DFT results

Be₂ZnTe₃ (Cc)
functional: r2SCAN
theoretical smallest direct band-gap energy Eg,dir: 2.77 eV

InCu₄Mg(331) surface (F4̄3m)
functional: r2SCAN
surface energy σ: 1.43 J/m2

Zn₃Sc₃O(311) surface (Fd3̄m)
functional: r2SCAN
surface energy σ: 1.62 J/m2

Zn₂MgSe₃ (Cc)
functional: TASK
theoretical band gap: 3.42 eV

CdCu₂SiTe₂Se₂(111) surface (Fmm2)
functional: r²SCAN+rVV10
surface energy σ: 0.52 J/m2

InAs₂Se₆ (C2/c)
functional: r2SCAN
elastic shear modulus: 5 GPa
Young's modulus: 14 GPa

AlGaMn (P4/nmm)
functional: r2SCAN
volume per atom: 14.5 Å^3/atom

Sc2Au (Pnma), (101) surface
functional: PBEsol
surface energy σ: 1.53 J/m2

Ru₂O₅(111̄) surface (C2/c)
functional: r2SCAN
surface energy σ: 1.11 J/m2

Na3Mn5Ge6O20 (P-1)
functional: r²SCAN+U
volume per atom: 12.0 Å^3/atom

Au₃Nb₂ (I4/mmm)
functional: r2SCAN
volume per atom: 17.4 Å^3/atom

Ga₂Si₂O₇ (P2₁/c)
functional: r²SCAN (on a learned potential's structures, which DFT didn't relax again where its forces were small, with any size correction from that potential's own relaxations)
remark: here with no correction for the supercell's size
hydrogen interstitial migration energy for three-dimensional diffusion: 0.979 eV

bismuth scandate (BiScO₃) (R3c), Bi_Sc center
functional: r²SCAN, against HSE06's band edges
donor level below the CBM: 2.73 eV
acceptor CTL w.r.t. VBM: 3.49 eV
depth of the defect's deepest level from the nearer band edge: 1.56 eV

Ti₃Ni₃Li₄Sb₂O₁₆ (Cm)
functional: r²SCAN+U
net spin moment: 0.00 Bohr magnetons per atom

AcTe₂S (Cmcm)
functional: r2SCAN
ΔEf: -1.51 eV atom⁻¹

MnP-type iridium monosilicide(011) surface
functional: r2SCAN
remark: on (011), nearest to Ir
kinetic barrier to dissociative adsorption of H₂ gas with the r2SCAN meta-GGA: 0.078 eV
H₂ dissociation TS energy (r2SCAN): 0.08 eV